Zr on the Al site (Zr_{Al}) in Ta4AlC3 MAX phase (Zr doping level: 12.5%) was studied in HSE06, where its DOS within ~0.4 eV of EF equals 0.260 states/eV per atom. Within r2SCAN+rVV10, the (010) surface of CoNi2Te2 [Ibam] (20.7 Å film) (remark: doubtful: it includes the strain energy of another functional's geometry) is found to have a specific surface energy of 0.6 J m⁻².